Computed values

| compound | symmetry | theory | spectral reflectance R(λ) at 450 nm [%] | spectral reflectance R(λ) at 550 nm [%] | spectral reflectance R(λ) at 633 nm [%] | spectral reflectance R(λ) at 650 nm [%] |
|---|---|---|---|---|---|---|
| PtHfCa | P4/nmm | DFT (r2SCAN) | 34 | 50 | 51 | 49 |
| Ag<sub>5</sub>IrMg<sub>6</sub> | Immm | DFT (r2SCAN) | 72 | 66 | 70 | 72 |
| In<sub>4</sub>PdNiBa<sub>2</sub> | Amm2 | DFT (r2SCAN) | 47 | 47 | 49 | 50 |
| CuIrScY | F-43m | DFT (r2SCAN) | 37 | 46 | 45 | 46 |
| PbCdNa<sub>2</sub> | F-43m | DFT (r2SCAN) | 66 | 71 | 57 | 55 |
| PdY<sub>2</sub>Te | Cmcm | r²SCAN+rVV10 | 34 | 32 | 36 | 37 |
| Pd12Ga3Al | P4/mmm | DFT (r2SCAN) | 61 | 66 | 63 | 62 |
| PtPd<sub>2</sub>Mg<sub>3</sub> | P-3m1 | DFT (r2SCAN) | 54 | 65 | 68 | 69 |
| Al<sub>2</sub>Cu<sub>3</sub>Th | Cmmm | DFT (r2SCAN) | 59 | 60 | 59 | 59 |
| OsErB<sub>4</sub> | Pbam | DFT (r2SCAN) | 41 | 39 | 38 | 38 |
| Nb3Co4Ga2 | P-3m1 | DFT (r2SCAN) | 60 | 56 | 56 | 55 |
| ordered Ta<sub>0.5</sub>Nb<sub>1.5</sub>Se | C2/m | DFT (r2SCAN) | 49 | 51 | 53 | 53 |